Simulation summary

methylated amorphous SiO2 (a model of SiOCH), with 2.8 Si-CH3 and 1.4 OH per nm², RuO4 adsorbed, 1.45 nm² cell by r2SCAN+rVV10 (remark: not checked against measurements; a lower, reacted state exists; one patch of a glass that a learned potential made; the slab may have a lower form) → non-dissociative adsorption energy (negative if bound) -0.60 eV
amorphous InGaZnO$_4$ generated with a cooling rate of 3 K/ps, O atom (bonded to 2 In and 1 Ga; 3.88 Å from the defect) at an O vacancy (charge +2; the missing O was bonded to 2 Ga and 1 Zn; nearest metals Ga at 1.9 Å, Zn at 1.9 Å, Ga at 2.0 Å, Zn at 3.2 Å and Zn at 3.3 Å) by DFT (r2SCAN) (remark: not checked against measurements; a learned potential made the glass; without the cell's charged background, about 0.2 eV higher per unit of positive charge; with the core hole its sign may differ) → initial-state O 1s core-level shift (CLS) from the mean O binding energy in the defect-free film -0.07 eV, initial-state ΔBE(O 1s) vs. the same atom without the defect 0.19 eV